Calculated properties

Crystal	Theory	Formation energy [eV per atom]
kagome-staircase Mn3O8V2	r2SCAN+U	-2.30